Simulation summary

1. Gd8Sn3O8 (space group C2/m, no. 12): r²SCAN E_f -2.85 eV/atom
2. Cd0.9Mg0.1CN2 (space group R-3m), random alloy: r²SCAN E_f -0.09 eV/atom
3. PtAlSe4 (space group P2/m, no. 10): r2SCAN+rVV10 E_f -0.57 eV/atom
4. Pt0.75Pd0.25S (space group P4_2/m, no. 84), random-alloy phase: r²SCAN E_f -0.50 eV/atom
5. Y0.5Ca0.5Ge (space group Cmcm), random alloy: r²SCAN E_f -0.83 eV/atom
6. NpAsSe (space group P21/m): r²SCAN E_f -1.51 eV/atom
7. Ba0.762Ca2.238SnO (space group Pm-3m, no. 221), random-alloy phase: r2SCAN+rVV10 E_f -1.74 eV/atom
8. Zn0.375Mg0.625TiO3 (space group R-3), random alloy: r²SCAN E_f -3.02 eV/atom
9. Mg0.378Zn0.622Se (space group F-43m), random alloy: r2SCAN+rVV10 E_f -1.05 eV/atom
10. La0.5Gd1.5O3 (space group Ia-3, no. 206), random-alloy phase: r²SCAN E_f -3.70 eV/atom
11. Mg2Si0.257Sn0.743 (space group Fm-3m, no. 225), random-alloy phase: r²SCAN E_f -0.23 eV/atom
12. SnGe6Te8 (space group R-3): r2SCAN+rVV10 E_f -0.01 eV/atom
13. Ta0.5Nb1.5O5 (space group C2/c, no. 15), random-alloy phase: r²SCAN E_f -2.94 eV/atom
14. Sr2BN2F (space group Pnma, no. 62): r²SCAN E_f -2.04 eV/atom
15. wollastonite (calcium metasilicate) (space group P-1, no. 2): r²SCAN E_f -3.28 eV/atom; vs expt.: formation enthalpy = -378.6 kcal/mol (β (wollastonite), 298 K)
16. NiNb3S6 (space group P6322): r²SCAN E_f -1.19 eV/atom